- In2Ba3O5Se (#123): WC (remark: doubtful: it includes the strain energy of another functional's geometry) ΔH_f -2.10 eV per atom
- ZnCd3O4 (Pmmm): RPA@r2SCAN ΔH_f -1.32 eV per atom
- AlIrMo4Nb2 (#6): PET-OMAD-S (machine-learned potential) ΔH_f -0.25 eV per atom
- Al2SbBi (#122): LDA ΔH_f -0.05 eV per atom
- AlZn2SrSi (#107): LAK (remark: doubtful: it includes the strain energy of another functional's geometry) ΔH_f -0.28 eV per atom
- CdNaPTe4 (#82): GGA-PBEsol ΔH_f -0.13 eV per atom
- AgLaBaS2Se (#63): TM (remark: doubtful: it includes the strain energy of another functional's geometry) ΔH_f -1.72 eV per atom
- V3Pd2 (I4/mmm): revTPSS ΔH_f -0.21 eV per atom
- Na4H2O2BrCl (#6): SevenNet-0 (machine-learned potential) ΔH_f -1.53 eV per atom
- Ca3SiO5 (#215): HSE06 ΔH_f -3.07 eV per atom [measured: Ca3SiO5 (phase not stated): formation enthalpy = -688.4 kcal/mol (298 K)]
- ScSbTe (#129): SevenNet-0 (machine-learned potential) ΔH_f -0.87 eV per atom
- SnV4Te8 (#216): GGA-PBEsol ΔH_f -0.28 eV per atom
- HfGaAl2 (I4/mmm): SCAN ΔH_f -0.47 eV per atom
- Nb2CuAg3 (P-6m2): BLYP (remark: doubtful: it includes the strain energy of another functional's geometry) ΔH_f 0.27 eV per atom
- ZnGa2In (#166): mBEEF (remark: doubtful: the cell isn't fully relaxed) ΔH_f 0.09 eV per atom
- MgCa2PAs (#36): OFR2 ΔH_f -1.15 eV per atom
- GaS (#194): PBEsol+D3(BJ) ΔH_f -0.53 eV per atom [measured: GaS (hexagonal, P63/mmc): formation enthalpy = -209.2 kJ/mol (298 K)]
- ZnRh3 (#221): MACE-MPA-0 (machine-learned potential) ΔH_f -0.11 eV per atom
- Pb2TeI2 (#166): r2SCAN+rVV10 ΔH_f -0.80 eV per atom
- ordered RbCd0.5Zn0.5Bi (#187): LAK ΔH_f -0.40 eV per atom
- Ag4LuLa3O4 (#107): r²SCAN ΔH_f -2.12 eV per atom
- LaSeO (#64): LDA ΔH_f -2.73 eV per atom
- In4YN5 (#119): GGA-PBEsol ΔH_f -0.28 eV per atom
- AlZnAsS (#160): LDA (remark: doubtful: it includes the strain energy of another functional's geometry) ΔH_f -0.67 eV per atom
- ordered In0.4Ga0.6P0.2As0.8 (#160): LDA ΔH_f -0.27 eV per atom
- C5Sn3 (R3m): N12 ΔH_f 1.36 eV per atom
- NbPtCu4 (F-43m): PET-OMat-S (machine-learned potential) ΔH_f -0.17 eV per atom
- PtRhTa (#194): PET-MAD-S 1.6 (machine-learned potential) ΔH_f -0.64 eV per atom
- Pt3Se4TeS (#8): r2SCAN+rVV10 (remark: doubtful: it includes the strain energy of another functional's geometry) ΔH_f -0.44 eV per atom
- ScNb2Mn3 (P4/mmm): HSE06 ΔH_f 0.14 eV per atom
- InB3Sb4 (#8): r²SCAN ΔH_f 0.40 eV per atom
- Pd5TiSb (#123): r²SCAN ΔH_f -0.55 eV per atom